Calculations on Ta3Nb2Rh [P4/mmm] with DFT (PBEsol) yield a volume per atom of 17 Å^3/atom.